DFT results

RPBE//rev-vdW-DF2 predicts that HCHO(ads) → CH2(ads) + O(ads) on Si-terminated CoSi2(111) has an activation energy from the adsorbed reactant of 0.54 eV and a TS energy vs. gas-phase reactant of 0.01 eV.

RPBE + Boltzmann transport with electron-phonon scattering gives LaRh [Cmcm] (axes a < c < b) (remark: the same calculation in r2SCAN missed its lab check on Hall coefficients for a constant mean free path) a weak-field ordinary Hall coefficient at 295 K with the magnetic field along the a axis of -5.24 ×10⁻¹⁰ m³/C, an ordinary Hall coefficient for B ∥ b and ωcτ ≪ 1 at 295 K (RH < 0 for electrons) of 9.49 ×10⁻¹⁰ m³/C, an initial slope dρ_H/dB of the ordinary Hall resistivity at 295 K for B ∥ c (negative if electron-like) of -30.0 ×10⁻¹⁰ m³/C, an orientation-averaged normal Hall coefficient at 295 K (low field, negative for n-type conduction) of -8.60 ×10⁻¹⁰ m³/C and a phonon-limited μH at 295 K (from directional averages) of 29 cm²/(V s).

ωB97X-D3(BJ) gives the reactant complex of the gas-phase reaction Si(CH3)2(N(CH3)2)2 + Si(OH)(NH2)3 → Si(CH3)2(N(CH3)2)(OSi(NH2)3) + HN(CH3)2 (singlet; second reactant: a molecular model of a silanol on nitride; surface modeled: silicon nitride) a H-N bond distance (bond that forms during the reaction) of 1.84 Å and a H-N MBO (bond formed on reaction) of 0.09.

transition-state theory on HSE06-D3(BJ)//r²SCAN+rVV10 predicts that the reaction SiH3Me → SiH2Me* + H* (SiH3Me = methylsilane) on Si0.5Ge0.5(100)-2×1 surface with one chlorine atom bonded to each end of every dimer (1.22 nm² cell, gas at 10 Pa) (remark: r2SCAN+rVV10 missed its lab check on sticking probabilities; one random arrangement of the alloy; the product can fall back, so it assumes a further step that takes 1 s; with estimated vibrations) has a log10 of the net turnover frequency in s⁻¹ at 150 °C, neglecting competing reactions of -18.2, a log10 of the net turnover frequency in s⁻¹ at 250 °C, neglecting competing reactions of -15.4, a log10 of the net turnover frequency in s⁻¹ at 350 °C, neglecting competing reactions of -14.9 and a log10 of the net turnover frequency in s⁻¹ at 450 °C, neglecting competing reactions of -14.5.

rev-vdW-DF2 gives the reaction Ru(chd)(CO)* → Ru(chd)* + CO* on Ru(10-15) (chd: 1,3-cyclohexadiene) a Ru-C bond length in the transition state (breaking bond) of 2.31 Å, a rigid-slab imaginary frequency at the first-order saddle point, given as a positive number of 141 cm⁻¹, a q_ads(TS), net Bader charge of -0.49 e and a ZPE correction to the forward barrier of 0.00 eV.

LAK on r²SCAN geometries predicts that an O atom (bonded to 3 In and 1 Zn; 3.89 Å from the defect) at interstitial H (charge +1; as a hydroxyl; nearest metals Zn at 2.5 Å, Zn at 2.5 Å, In at 2.6 Å, Zn at 2.7 Å and In at 2.7 Å) in a-InGaZnO (In:Ga:Zn = 1:1:4) (remark: such values missed their lab check; a learned potential made the glass; includes a lasting rearrangement of the glass) has an oxygen-17 quadrupolar coupling C_Q of -2.22 MHz.

a collision-limit estimate on r²SCAN-D4//PBE0-D3(BJ) predicts that the gas-phase reaction Si(NMe2) → Si + NMe2 (remark: not checked against measurements) has an upper-bound log10 k(p→∞) at 200 °C, with k in s⁻¹ of -23.6, an upper-bound log10 k(p→∞) at 300 °C, with k in s⁻¹ of -16.5 and an upper-bound log10 k(p→∞) at 400 °C, with k in s⁻¹ of -11.5.

RPBE on r²SCAN geometries gives manganese at the nitrogen position in ZrN [Fm-3m] (remark: not checked against measurements) a Mn impurity formation energy, referenced to bulk Mn and N2 of 6.52 eV.

one-shot HSE06 on r²SCAN+rVV10 orbitals and geometries predicts that a substrate-free HfO2 film with a thickness of 3 cation layers, cut parallel to the (001) plane of the polar Pca21 crystal (polar axis c, with 2 H2O taken up on each face and 1 × (H⁺ taken off on the positive face and H⁺ added on the negative face) per 26 Å² cell) (remark: not checked against measurements; sensitive to the arrangement of H; the k-mesh can miss a band edge) has an ionization potential E_vac − E_VBM at the positively polarized surface of 6.82 eV, an IP (P⁻ surface) of 6.33 eV, an Eea (positively polarised face) of 1.14 eV, an EA (negative polar face) of 0.65 eV and a theoretical VBM–CBM gap (counting any surface states) of 5.68 eV.

r²SCAN + T-matrix and Boltzmann transport predicts that a silicon interstitial defect in c-BP (charge +2, no free-carrier scattering, 1e20 defects/cm³) (remark: this method missed its lab check on dopants that give free carriers) has a κL at 200 K of 325 W/m·K, a κL at 400 K of 146 W/m·K and a κL at 600 K of 103 W/m·K.

rev-vdW-DF2 gives an ordered monolayer of the sulfonic acid C12H26O3S (R-SO3H → RSO3* + ½ H2, R = dodecyl) on bare Cu(100) substrate (5.26 molecules per nm², 2 per cell) (remark: this kind of calculation missed its lab check) a ML thickness (top atom of uncoated substrate to top atom of film, leaving out H) of 16.3 Å.

DFT (PBEsol) gives non-polar orthorhombic (Pbcn) HfO2 with Si on 3.12% of the cation sites and uncompensated vacancies on 1.56% of the O sites (stress-free, one quasi-random Hf31SiO63 cell) (remark: not checked against measurements) a min(apc, bpc, cpc) of 4.897 Å, an intermediate pseudo-cubic cell parameter of 5.168 Å and a largest pseudocubic lattice parameter of 5.704 Å.

DFT-LDA predicts that polar o-Hf0.5Zr0.5O2 co-doped on the cation sublattice with Al (12.5%) and Ta (12.5%) (stress-free, one quasi-random Hf12Zr12Al4Ta4O64 cell, uniform polarization reversal with oxygen crossing the cation planes, through Pbcm) (remark: the same calculation in r2SCAN+rVV10 missed its lab check; real films switch at far lower fields) has an intrinsic coercive field from the maximum slope of the switching path, forward of 14.7 MV/cm and a backward-switching intrinsic Ec, from the steepest gradient of the energy–polarization path of 15.4 MV/cm.

ωB97M-V/C-PCM//B3LYP-D4 predicts that the aqueous cleavage of the Ge-H bond of GeH2(GeH3)-H (a cluster model of germanium) by HF2⁻ (3 further explicit waters, etchant at 1 mol/L, direct path with no adduct) (remark: this method missed its lab check; ωB97M-V's barriers for Ge and SiGe are far above those from measured etch rates) has a Gibbs free energy barrier at 25 °C (largest rise from the reactants or any preceding minimum) of 137.8 kJ mol⁻¹ and a decadic logarithm of the Eyring–Polanyi rate per bond in s⁻¹ at 25 °C with etchant at 1 mol dm⁻³ of -11.3.

HSE06 on r²SCAN geometries predicts that an In atom (bonded to 6 O; 3.61 Å from the defect) at an O vacancy holding two H (charge +2; as one H on metal and a hydroxyl; the missing O was bonded to 1 Ga and 3 Zn; nearest metals Zn at 1.8 Å, Zn at 1.9 Å, Zn at 2.1 Å, Ga at 2.4 Å and In at 3.4 Å) in amorphous In-Ga-Zn oxide (In:Ga:Zn = 1:2:1) (remark: such values missed their lab check, which had only other elements; a learned potential made the glass) has a nuclear quadrupole interaction constant C_Q(¹¹⁵In) of -216 MHz.

HSE06+rVV10 on r²SCAN+rVV10 geometries gives Zn/1H-MoS2 free-standing monolayer with a four-S vacancy cluster made of two adjacent empty columns (one Zn atom) (where it lands, in a periodic sheet of 77 atoms) a HOMO energy relative to the vacuum level on the atom's side of -6.00 eV and an energy of the lowest unoccupied state referenced to the atom-side vacuum level of -4.93 eV.

r²SCAN+rVV10//rev-vdW-DF2 predicts that MoH2* dissociation to MoH* + H* at the (111) surface of molybdenum (remark: this method puts whole depositions too far uphill) has a reaction energy with each species adsorbed separately of 0.14 eV.

scalar-relativistic r²SCAN predicts that an isolated pair of neutral N and W atoms (lowest electronic state found, the interaction energy over the bare nuclei's repulsion) (remark: not checked against measurements; lacks spin-orbit coupling, which matters here) has a screening function of the repulsive pair potential at 0.8 Å of 0.0144, a screening function of the repulsive pair potential at 0.9 Å of 0.00900, a screening function of the repulsive pair potential at 1 Å of 0.00541, a screening function of the repulsive pair potential at 1.1 Å of 0.00299, a screening function of the repulsive pair potential at 1.2 Å of 0.00133 and a screening function of the repulsive pair potential at 1.3 Å of 0.000189.

harmonic transition-state theory on rev-vdW-DF2 gives AlBr2I(ads) → AlBr2(ads) + I(ads) on Al-terminated Al3Ti(110) (remark: this method missed its lab check on barriers; no saddle was found on the path) a log₁₀ of the forward rate constant kf (s⁻¹) at 200 °C of 12.9, a log₁₀ of the forward rate constant kf (s⁻¹) at 300 °C of 13.0, a log₁₀ of the forward rate constant kf (s⁻¹) at 400 °C of 13.1, a common logarithm of the rate constant of the back reaction in s⁻¹ per site, at 300 °C and unit coverages of 12.6 and a log10 of the reaction probability per incident gas molecule at 300 °C of 0.0.

r²SCAN+rVV10 gives a 4-atom Al cluster on bare β-Si3N4(0001) (unreacted with the surface) (remark: this method missed its lab check; the surface is metastable, as it has a lower form) an energy of the heaped or upright form less the flat-lying form of 0.56 eV.

DFT (r2SCAN) predicts that the antipolar Pbca phase of ZrO2 with 6.25% Te substitution on the cation sublattice (stress-free, one quasi-random Zr30Te2O64 cell) (remark: not checked against measurements) has a ΔE relative to the polar Pca2_1 phase of 1.3 meV per formula unit.

ωB97M-V//ωB97X-D3(BJ) gives electron ionization of gaseous MnCl(CO) with neutral loss of MnCl to leave CO⁺ and 2 free electrons (remark: not checked against measurements; unsure, as CCSD(T) disagrees) a thermodynamic threshold energy at 0 K of 14.81 eV.

ωB97M-V/SMD//B3LYP-D4 with 12 explicit outer waters and a learned potential's vibrations predicts that the aqueous conversion of [TiO(SO4)(H2O)4] (octahedral, singlet, ligand bound by 1 sulfuryl O) to [Ti(SO4)(OH)2(H2O)3] (octahedral, singlet, ligand bound by 1 sulfuryl O) (balanced by liquid water; ligand, in any protonation state: sulfate) (remark: not checked against measurements; unsure by about 10 kJ/mol) has a standard ΔG at 25 °C of 11.0 kJ mol⁻¹.

ωB97M-V//ωB97X-D3(BJ) gives the gas-phase dissociative electron attachment e⁻ + PMe2Ph → PMePh + CH3⁻ (remark: not checked against measurements) a thermodynamic threshold energy at 0 K of 2.94 eV.

r²SCAN + T-matrix and Boltzmann transport gives a substitutional ruthenium dopant in diamond-cubic Ge [Fd-3m] (neutral, 1e20 defects/cm³) (remark: this method missed its lab check) a κL at 200 K of 72.7 W/m·K, a κL at 400 K of 37.1 W/m·K and a κL at 600 K of 24.8 W/m·K.

DFT (r2SCAN) predicts that a molecule of O2 occupying an interstice of the amorphous InGaZnO4 network (charge 0, as a triplet O2 molecule, with O bonded to no metal, and O bonded to no metal) (remark: a learned potential made the glass) has a distance between the two bonded oxygen atoms of 1.206 Å, a highest defect-mode frequency in the harmonic, fixed-host approximation of 1560 cm⁻¹ and an average Bader charge of those O atoms of -0.06 e.

DFT (r2SCAN) predicts that an In atom (bonded to 4 O; to 5 O without the defect; 2.37 Å from the defect) at an O vacancy (charge +2; the missing O was bonded to 2 In and 2 Zn; nearest metals Zn at 2.0 Å, In at 2.4 Å, In at 2.4 Å, Zn at 3.0 Å and Ga at 3.4 Å) in a-InGaZnO (In:Ga:Zn = 1:1:2) (remark: such values missed their lab check, which had only other elements; a learned potential made the glass; includes a lasting rearrangement of the glass) has a nuclear quadrupole interaction constant C_Q(¹¹⁵In) of 542 MHz and an EFG asymmetry parameter η of 0.40.

B2GP-PLYP-D3(BJ)//ωB97X-D3(BJ) gives the gas-phase dissociative electron attachment e⁻ + IrCp(CO)(CNMe) → Ir(CO)(CNMe)⁻ + Cp (CNMe: methyl isocyanide) (remark: not checked against measurements) a thermodynamic threshold energy at 0 K of 2.32 eV.

harmonic transition-state theory on r²SCAN+rVV10//rev-vdW-DF2 gives Al(CH3)ClF(ads) → Al(CH3)Cl(ads) + F(ads) on Al-terminated RuAl(100) (remark: the same calculation in rev-vdW-DF2 missed its lab check on barriers) a log₁₀ of the forward rate constant kf (s⁻¹) at 200 °C of 0.6, a log₁₀ of the forward rate constant kf (s⁻¹) at 300 °C of 2.9, a log₁₀ of the forward rate constant kf (s⁻¹) at 400 °C of 4.4, a common logarithm of the rate constant of the back reaction in s⁻¹ per site, at 300 °C and unit coverages of 10.2 and a log10 of the reaction probability per incident gas molecule at 300 °C of 0.0.

DD-PBE0 gives Cl on O's site in amorphous In-Ga oxide (In:Ga = 1:5) (at an O site originally bonded to Ga at 1.85 Å, Ga at 1.86 Å, In at 2.18 Å) (remark: a learned potential made the glass; not checked against measurements; one site in one model; includes a lasting rearrangement of the glass) a trap depth Ec − Et (+1/−1) of -0.08 eV.

r²SCAN-D4/SMD//B3LYP-D4 gives Si–Cl bond scission by HF2⁻(aq) in the SiH(SiH3)2–Cl cluster representing a halogen-etched Si surface (3 further explicit waters, etchant at 1 mol/L, associative path) (remark: this method missed its lab check) a Gibbs free energy of association of the separated reactants into the reactant complex at 25 °C of 21.9 kJ mol⁻¹, a ΔG of the adduct intermediate with respect to the separate reactants at 25 °C of -3.8 kJ mol⁻¹ and a relative Gibbs energy of the post-reaction complex (25 °C, separated reactants as zero) of -22.8 kJ mol⁻¹.

ωB97X-D3(BJ) gives gaseous BBr (name: boron monobromide) a ZPE correction of 0.044 eV and a vibrational constant ωe of 705 cm⁻¹.